Simulation summary

Compound; Space group; Method; Remark; Energy of mixing from SnP and SnAs in the C2/m structure [meV/atom]
Sn3As2P; C2/m; HISS; doubtful: it includes the strain energy of another functional's geometry; 1.5